Formula; Space group; Case; Method; Computed band gap [eV]; measured
MgPb₂O₃ (magnesium lead oxide); -; two-dimensional (2D) nanosheet, in the MgSn₂O₃ lattice; PBE+D3(BJ); 2.64; -
Tl₂PbO₃ (thallium lead oxide); Cmcm, No. 63; in the Cs₂PbO₃ lattice; HSE06; 1.41; -
Ga3AlP4; Pmm2; -; LDA; 1.48; -
Sr2TiSnO6; P4/mbm; -; LDA; 1.88; -
WTi₃O₈ (tungsten titanium oxide); C222, No. 21; ε_biax = -1.5% in the (010) plane; PBEsol; 0.00; -
Hf₂ZrTiO₈ (hafnium zirconium titanium oxide); Cm, No. 8; ε_biax = -1% in the (010) plane; r²SCAN; 3.37; -
cubic ZrO2; Fm-3m; -; WC; 3.30; band gap 5.8 eV (cubic fluorite, indirect)
wurtzite CuCl; P6₃mc, No. 186; [1-100] axis strained uniaxially by -2%; PBE+D3(BJ); 1.08; unstrained CuCl (phase not stated): band gap 3.4 eV (4.2 K, direct, at liquid helium temperature)